First-principles data

scandium indium aluminum nitride (Sc3In2Al3N8) (P2/m), neutral N self-interstitial, supercell size: 32 atoms by r2SCAN => largest displacement magnitude among host-lattice atoms 0.400 Å
InAl3As3Sb (010) surface (Cm), d_slab = 6.3 Å by r²SCAN+D3(BJ) => EA 4.82 eV
PdNi2Si4 (R-3m) by HSE06 => theoretical band gap 0.00 eV
Pd-Ni compound Pd3Ni7 (C2/m), (100) slab, d_slab = 6.4 Å by PBEsol => work function φ 4.66 eV
Zr10CrSb4As (C2) by HSE06 => DOS within ~0.4 eV of EF 0.643 states/eV per atom
La3Bi2Se (P-3m1) by PET-OMat-S (machine-learned potential) => ΔHf -1.34 eV atom⁻¹
Sc4SeS3 (P63/mmc), neutral Sc vacancy (next to 3 S and 3 Se), 48-atom cell by r2SCAN => average outward displacement of the defect's nearest neighbors -0.002 Å, largest displacement magnitude among host-lattice atoms 0.094 Å
Pb2Sn4S3Se3 (10-10) surface (P-3m1), d_slab = 7.2 Å by HSE12 => valence band maximum below the vacuum level 5.23 eV
HfTaAg (P4/nmm), Mo substituting for Ta, 1 in 8 by r²SCAN+SOC => DOS within ~0.4 eV of EF 0.765 states/eV per atom
Mg4Zn4S5Te3 (P3m1), Bi substituting for Te (site 3 of 3), 1 in 9 by r2SCAN (remark: doubtful: the moment doesn't fit the electron count, so bands are partly filled on this k-mesh) => total spin magnetic moment of the cell 0.750 μ_B, largest on-site spin moment 0.182 μ_B
VMoS2Te2 (Cm) by r²SCAN+D3(BJ) => DOS within ~0.4 eV of EF 0.291 states/eV per atom, spin polarization near EF 3.20 %, largest on-site spin moment 1.063 μ_B
barium palladium arsenide (BaPdAs) (P-6m2), (11-20) slab, d_slab = 6.5 Å by HISS => work function φ 2.92 eV